| Crystal | Space group | Functional | Result |
|---|---|---|---|
| HgRh3PdLa | R3m | DFT (r2SCAN) | density of states within about 0.4 eV of the Fermi energy 1.111 states/eV per atom; mixing energy relative to LaPd4Hg and LaRh4Hg in the F-43m structure 29.06 meV/atom |
| BiPd2Te3 | P-3m1 | AM05 | density of states within about 0.4 eV of the Fermi energy 0.497 states/eV per atom |